Simulation summary

wurtzite gallium nitride, substitutional technetium impurity at the gallium site, charge +1, spin 1/2, about Cs symmetry, nucleus: Ga with 4 N at 1.93 to 1.99 Å, 3.21 Å from the atom with the most spin, mean of 2 alike / DD-PBE0 on HSE06 geometries / quadrupole coupling eQVzz/h of ⁶⁹Ga 15.9 MHz / net spin on the atom (in its Voronoi cell) 0.011 electrons